PtCoCu4Ni2 (#123) by PET-OMat-S (machine-learned potential) -> formation energy referenced to the P4/mmm phases of PtCoNi6 and PtCoCu6 37.22 meV per atom